DFT results

Task: estimate the r2SCAN ΔSCF result for As on O's site in monoclinic ZrO2 (space group P21/c) (charge +1, on the O site with 3 Zr at 2.05 to 2.16 Å, atom: Zr with 6 O at 2.09 to 2.25 Å and 1 As at 2.54 Å, 2.4 Å from the defect) (remark: such values missed their lab check, which had only other elements).
Answer: Zr 3d BE shift due to initial-state effects, relative to the perfect lattice -0.24 eV

Task: estimate the r2SCAN ΔSCF result for a hydrogen–zirconium defect pair (H_i–Zr_Hf) in monoclinic hafnium oxide (space group P2_1/c, no. 14) (charge -1, atom: Zr with 1 H at 1.98 Å and 7 O at 2.07 to 2.35 Å, part of the defect) (remark: such values missed their lab check, which had only other elements).
Answer: initial-state contribution to the Zr 3d core-level shift relative to substitutional Zr on the Hf site in charge state 0 -0.44 eV